Computed values

Compound & Symmetry & Method & Bulk modulus [GPa] \\
\hline
Sc3MoN4 & P-1 & r2SCAN & 238 \\
trigonal Ge$_3$Se$_2$Te & P3m1 & r2SCAN+rVV10 & 40 \\
trigonal C$_3$Ti$_2$V & P-3m1 & r2SCAN & 283 \\
orthorhombic AlAsMg$_2$N$_4$ & Pmn2$_1$ & r2SCAN & 160 \\